| Crystal | Case | Method | Remark | Energy relative to the polar orthorhombic Pca2_1 film [meV per formula unit] |
|---|---|---|---|---|
| Hf$_{0.5}$Zr$_{0.5}$O$_{2}$, tetragonal, S.G. P42/nmc, cation sites 6.25% La and 6.25% Ta | clamped to the polar phase's (001) plane at -2% biaxial strain, in its own lowest orientation, one quasi-random Hf14Zr14La2Ta2O64 cell | HSE06 on r²SCAN+rVV10 geometries | the same calculation in r2SCAN+rVV10 missed its lab check | 10.9 |